Computed values

We ran HSE06 on r2SCAN geometries on an O atom (bonded to 1 Ga and 3 Zn; to 1 Ga and 2 Zn without the defect; 2.98 Å from the defect) at interstitial H (charge -1; as a hydroxyl; nearest metals Zn at 2.3 Å, In at 2.6 Å, Zn at 2.9 Å, In at 2.9 Å and Ga at 2.9 Å) in amorphous InGaZnO$_4$ with a low mass density of 5.53 g cm⁻³ (remark: such values missed their lab check; a learned potential made the glass; metals trap two of the electrons, and in HSE06 such forms are almost never as stable as charge +1) and found that its ¹⁷O quadrupole coupling C_Q (eQV_zz/h) is 2.85 MHz.